Computed values

HSE06 predicts that PbP2N4 (Cm) has a theoretical minimum direct band gap of 3.72 eV and a theoretical band-gap energy (incl. SOC) of 3.11 eV.

r2SCAN gives NaPt4In4 (R-3m) an E_form of -0.49 eV/atom.

r²SCAN+rVV10 gives LaCuSb2 (P4/nmm) a V/N of 24.7 Å³/atom.

r2SCAN predicts that ordered BaHg0.5Zn0.5S2 (P21) has a D_calc of 5.26 g/cm³, a ΔE vs. competing phases of 43 meV/atom and a cohesive energy of 3.74 eV/atom.

r2SCAN gives ScAlBr6 (C2) a magnetic moment of 0.00 μB/atom.

r²SCAN+rVV10 gives MgInGaS4 (I-4) a highest zone-centre vibrational wavenumber excluding the longitudinal-optical (LO) shift of 362 cm⁻¹, a frequency ω of the phonon with the highest Raman intensity of 213 cm⁻¹, a scattering efficiency S of the strongest band at Raman shifts above 50 cm⁻¹ of 1437.1 10⁻⁹ per cm and steradian, a total Raman scattering efficiency above 50 cm⁻¹ (excluding LO modes) of 2431.7 10⁻⁹ per cm and steradian and an integrated intensity of the dominant Raman line normalised to the sum over all lines above 50 cm⁻¹ (LO lines excluded) of 59 %.

r2SCAN predicts that H2B2P2O7 (C2/c) has a theoretical Eg of 7.10 eV.

r2SCAN gives tetragonal lanthanum fluoride selenide an E_form of -3.35 eV/atom.